With LDA on r2SCAN+rVV10 geometries, we obtain for a ferroelectric Pca2_1 Hf<sub>0.5</sub>Zr<sub>0.5</sub>O<sub>2</sub>(001) film sandwiched between W(110) electrodes under short-circuit conditions (8 cation planes thick, ordered alloy, bcc W strained to fit the film, abrupt single-domain model, polarization counted from cubic fluorite, with 1/2 O removed for each outermost cation at its top interface, at the bottom electrode) (remark: the same calculation in r2SCAN+rVV10 missed its lab check; includes any change in the interface's bonding) a change in electron Schottky barrier height on polarization reversal (P away from minus toward the electrode) of -0.52 eV.

With PBEsol with a finer k-mesh on r2SCAN+rVV10 geometries, we obtain for a short-circuited capacitor of tetragonal P4mm PbZr<sub>0.5</sub>Ti<sub>0.5</sub>O<sub>3</sub>(001) with Ir-terminated IrAl(001) electrodes (16 cation planes thick, ending in (Zr,Ti)O2 below and PbO above, ordered alloy, CsCl-type IrAl strained to fit the film, abrupt single-domain model, at the top electrode) (remark: the same calculation in r2SCAN+rVV10 missed its lab check; the electrode is strained by up to 5.7%; sensitive to the k-mesh; carriers spilled into the film in r2SCAN+rVV10, so barriers and fields reflect a pinned band edge, not the interface; includes any change in the interface's bonding) a change in electron Schottky barrier height on polarization reversal (P away from minus toward the electrode) of 0.15 eV.